Calculated properties

ScAgSeTe (space group R-3m), at 1.5 GPa
functional: r²SCAN
theoretical smallest direct gap: 1.492 eV

BaB2SiS6 (space group P1)
functional: HSE06
theoretical smallest direct gap: 3.901 eV

InAl4BAs6 (space group P3m1)
functional: HSEsol+SOC
remark: doubtful: the gap is so narrow that the bands may be crossed or inverted
theoretical smallest direct gap: 0.057 eV

Ge4SSeTe2 (space group Pm)
functional: HSE06
theoretical smallest direct gap: 1.224 eV